First-principles data

ZrC (zirconium monocarbide) (P6_3mc, No. 186) (relaxed from P63mc polymorph 1) was studied in PBEsol, where its lattice constant a equals 3.647 Å, its lattice constant c equals 44.12 Å, its density equals 5.396 g/cm³, its mean distance to the nearest neighbour equals 2.170 Å and its shortest distance from Zr to another atom equals 2.140 Å. Measurements on ZrC (Fm-3m) find a density of 6.7 g/cm³ (theoretical density).